| Formula | Symmetry | Functional | Result |
|---|---|---|---|
| FeRu6Al5 | Immm, no. 71 | DFT (r2SCAN) | mean Bader basin volume (Fe) 10.0 Å³; mean Bader basin volume (Ru) 20.6 Å³; mean Bader basin volume (Al) 4.9 Å³ |
| C13H22N2O | P-1, no. 2 | r2SCAN+rVV10 shifted to the HSE06 gap | refractive index at 589 nm (at 44° from a) 1.60; refractive index at 589 nm (at 32° from c) 1.63; refractive index at 589 nm (at 54° from a) 1.68 |
| RbCaTmBr6 | P-31c | r2SCAN+rVV10 | mean electron mass 5.10 electron masses |
| ordered SnSe0.5S0.5 | P21/m, no. 11 | DFT (r2SCAN) | r2SCAN gap without the coupling 0.81 eV |
| Sc7Rh2S2 | Imm2, no. 44 | DFT (r2SCAN) | elastic constant (C44) 38.2 GPa; elastic constant (C55) 55.9 GPa; elastic constant (C66) 55.9 GPa |
| Mg6CuAg5 | Cmmm, no. 65 | DFT (r2SCAN) | unscreened plasma energy of free electrons 8.08 eV; least unscreened plasma energy over polarisations 7.83 eV; lowest plasmon 8.46 eV; plasmonic quality −ε1/ε2 at 633 nm 0.55; sunlight absorbed by an opaque piece 18 %; daylight through a 10 nm film 20 % |
| molybdenum triboride | R-3m, no. 166 | DFT (r2SCAN) | unscreened plasma energy of free electrons 3.01 eV; least unscreened plasma energy over polarisations 2.96 eV; sunlight absorbed by an opaque piece 53 %; daylight through a 10 nm film 26 %; width of hyperbolic range 0.00 eV; mean interband ε2 from 800 to 2500 nm 16 |
| Ba2SrCu2HgO6 | P4/mmm, no. 123 | DFT (r2SCAN) | calculated band gap 0.25 eV |
| Nb2VFe | P4/mmm | DFT (r2SCAN) | reflectance (450 nm) 57 %; reflectance (550 nm) 58 %; reflectance (633 nm) 58 %; reflectance (650 nm) 58 % |
| C6H4N10S2Zn | C2/c | r2SCAN+rVV10 | mean electron mass 3.90 electron masses |
| MnHfV2O6 | P1, no. 1 | r2SCAN+U | electron density of states mass 6.1 m_e; effective density of conduction states at 300 K 3.8e+20 per cm³; distance to the next conduction band of its spin 0.16 eV; distance to the conduction bottom of the other spin 1.08 eV; hole mass 6.0 m_e; hole density of states mass 5.2 m_e |
| Rh2In | Pnma, no. 62 | DFT (r2SCAN) | states at the Fermi level per eV per atom of its element (Rh 4d) 1.22; states at the Fermi level per eV per atom of its element (In 5s) 0.073; states at the Fermi level per eV per atom of its element (In 5p) 0.16 |
| K2CaHgBr6 | R3, no. 146 | r2SCAN+rVV10 shifted to the HSE06 gap | refractive index at 589 nm (across c) 1.91; refractive index at 589 nm (along c) 1.90 |
| BeCN2 | I-42d, no. 122 | DFT (r2SCAN) | calculated band gap 4.89 eV |
| C11H8Cl2CuN2O | P-1 | r2SCAN+rVV10 | electrons per atom (filled shells, N 2p) 3.6; band centre from the valence band top (filled shells, N 2p) -5.48 eV; electrons per atom (filled shells, H 1s) 0.7; band centre from the valence band top (filled shells, H 1s) -6.42 eV; electrons per atom (filled shells, Cu 3d) 9.3; band centre from the valence band top (filled shells, Cu 3d) -2.14 eV |
| SrMgAgAl2 | Imm2, no. 44 | DFT (r2SCAN) | interband ε2 (3 eV) 11; interband ε2 (5 eV) 3.4 |